When gamma-Si3N4 is calculated with revPBE+D3(BJ) (remark: doubtful: it includes the strain energy of another functional's geometry), the energy relative to the P31c structure is 30.59 meV/atom.